[hybrid DFT (HSE06)] PbSnZn2Te4 in P3m1: 589 nm reflectivity = 26.32 %, 589 nm refractive index = 3.075, extinction coefficient at 589 nm = 0.300, 193 nm refractive index = 1.393, extinction coefficient at 193 nm = 2.179
[DFT (PBEsol)] NbCo2Ag in P4/mmm, P4/mmm order with 33% unlike pairs: 589 nm reflectivity = 62.67 %, 589 nm refractive index = 3.149, extinction coefficient at 589 nm = 4.066, 193 nm refractive index = 1.224, extinction coefficient at 193 nm = 2.357
[DFT (PBEsol)] AlAu5NiRu in Pmm2: 589 nm reflectivity = 61.09 %, 589 nm refractive index = 3.066, extinction coefficient at 589 nm = 3.871, extinction coefficient at 193 nm = 1.772
[hybrid DFT (HSE06)] SrP2PtO6 in R-3m: 589 nm reflectivity = 14.93 %, 589 nm refractive index = 2.259, extinction coefficient at 589 nm = 0.000, 193 nm refractive index = 2.307, extinction coefficient at 193 nm = 1.474
[DFT (r2SCAN)] NiBaCl6 in R-3m (remark: doubtful: two programs disagree under PBEsol): 589 nm reflectivity = 19.12 %, extinction coefficient at 589 nm = 1.057
[DFT (r2SCAN)] ZnSnPb2Te4 in P4/mmm: 589 nm reflectivity = 63.35 %, 589 nm refractive index = 4.619, extinction coefficient at 589 nm = 4.341, 193 nm refractive index = 1.324, extinction coefficient at 193 nm = 1.470
[SCAN+rVV10] MgPtGa in P-62m: 589 nm reflectivity = 71.03 %, 589 nm refractive index = 2.268, extinction coefficient at 589 nm = 4.543, 193 nm refractive index = 1.132, extinction coefficient at 193 nm = 1.729
[r2SCAN-L] Hf2ZrN2 in R3m, at 5 GPa: 589 nm reflectivity = 50.61 %, 589 nm refractive index = 2.794, extinction coefficient at 589 nm = 2.869, 193 nm refractive index = 2.331, extinction coefficient at 193 nm = 1.922
[DFT (r2SCAN)] AlCuIrZr in P-43m: 589 nm reflectivity = 36.33 %, extinction coefficient at 589 nm = 1.588, 193 nm refractive index = 1.649, extinction coefficient at 193 nm = 2.553
[DFT (r2SCAN)] RhNi5MnTa in Pmmm, -1.6% uniaxial strain along [010]: 589 nm reflectivity = 63.47 %, 589 nm refractive index = 4.702, extinction coefficient at 589 nm = 4.356, 193 nm refractive index = 1.168, extinction coefficient at 193 nm = 2.219
[DFT (PBEsol)] Sn3O in P4/mmm: 589 nm reflectivity = 66.23 %, 589 nm refractive index = 2.776, extinction coefficient at 589 nm = 4.315, 193 nm refractive index = 0.849, extinction coefficient at 193 nm = 1.731
[DFT (r2SCAN)] MoNb5Si2 in P-4m2, on the lattice of V5MoSi2: 589 nm reflectivity = 62.21 %, 589 nm refractive index = 3.358, extinction coefficient at 589 nm = 4.069, 193 nm refractive index = 1.856, extinction coefficient at 193 nm = 2.935
[DFT (PBEsol)] Au4CdMg3Ba3 in Cm: 589 nm reflectivity = 64.70 %, 589 nm refractive index = 1.689, extinction coefficient at 589 nm = 3.451, 193 nm refractive index = 0.797, extinction coefficient at 193 nm = 1.358
[DFT (PBEsol)] SnNb3O8 in P2: 589 nm reflectivity = 25.10 %, 589 nm refractive index = 2.472, extinction coefficient at 589 nm = 1.071, 193 nm refractive index = 1.642, extinction coefficient at 193 nm = 1.356
[MVS] Hg4Se3S in Cm (remark: doubtful: the cells may differ in a second way, such as a distortion that only some of them made, so their differences needn't come from the stated change): 589 nm reflectivity = 24.15 %
[DFT (r2SCAN)] Ni2VSi in P2_1/m: 589 nm reflectivity = 58.40 %, 589 nm refractive index = 3.563, extinction coefficient at 589 nm = 3.666, 193 nm refractive index = 1.809, extinction coefficient at 193 nm = 1.958
[MVS] HgIr7 in Fm-3m, -1.5% biaxial strain in the (111) plane: 589 nm reflectivity = 75.05 %, 589 nm refractive index = 2.515, extinction coefficient at 589 nm = 5.288, 193 nm refractive index = 1.064, extinction coefficient at 193 nm = 1.823
[DFT (r2SCAN)] CrLa2MgO6 in R-3, +1.6% biaxial strain in the (0001) plane: 589 nm reflectivity = 15.07 %, 589 nm refractive index = 2.235, extinction coefficient at 589 nm = 0.249, 193 nm refractive index = 2.263, extinction coefficient at 193 nm = 1.135
[DFT (r2SCAN)] PdRuSi in P4/nmm: 589 nm reflectivity = 43.28 %, 589 nm refractive index = 3.045, extinction coefficient at 589 nm = 2.261, 193 nm refractive index = 1.463, extinction coefficient at 193 nm = 1.893
[hybrid DFT (HSE06)] FeLu3O6 in Cmc2_1, on the lattice of La3FeO6: 589 nm reflectivity = 9.929 %, 589 nm refractive index = 1.920, extinction coefficient at 589 nm = 0.000, 193 nm refractive index = 2.132, extinction coefficient at 193 nm = 0.531
[HSE06+BSE] H2Ca2O3 in P-3m1, +1.6% uniaxial strain along [11-20]: 589 nm reflectivity = 8.764 %, 589 nm refractive index = 1.841
[DFT (PBEsol)] AuCoRu6 in Pm-3: 589 nm reflectivity = 71.30 %, 589 nm refractive index = 2.451, 193 nm refractive index = 0.897, extinction coefficient at 193 nm = 2.117
[DFT (PBEsol)] MoBO4 in I-4, on the lattice of CrBO4: 589 nm reflectivity = 13.99 %, 589 nm refractive index = 2.115, extinction coefficient at 589 nm = 0.366, 193 nm refractive index = 2.157, extinction coefficient at 193 nm = 1.599
[r2SCAN+rVV10] TiHf2Se3Te3 in P3m1 (remark: doubtful): 589 nm reflectivity = 33.54 %, extinction coefficient at 589 nm = 1.460